DFT results

Within ωB97M-V//ωB97X-D3(BJ), the gas-phase dissociative ionization e⁻ + Ru(allyl)Cl(CO) → Ru(allyl)(CO) + Cl⁺ + 2 e⁻ (remark: not checked against measurements) is found to have a thermochemical threshold energy at 0 K of 16.88 eV.

Within r2SCAN+rVV10//rev-vdW-DF2, TiF4 adsorbed on the Si-terminated (111) face of C54-type TiSi2 after preadsorption of 17.6 Ti atoms per nm² (in-plane cell area 1.36 nm²) (remark: the same calculation in rev-vdW-DF2 missed its lab check on clean surfaces; the program warned about an electronic state; it binds differently on the clean surface) is found to have a change in adsorption energy from the clean surface (positive if weaker) of -4.71 eV.

Within vdW-DF2, SiMe3(NHSiMe3) adsorbed on bare Ru(0001) (coverage 0.99 × 10¹⁴ cm⁻², molecular state) (remark: the same calculation in r2SCAN+rVV10 missed its lab check; at best metastable, as a reacted form is lower in r2SCAN+rVV10) is found to have an adsorption energy (negative if bound) of -0.64 eV.

Within ωB97M(2)//PBE0-D3(BJ), the gas-phase reaction NFCl2 → NFCl + Cl (remark: not checked against measurements) is found to have a bond dissociation enthalpy at 298 K of 148.8 kJ/mol.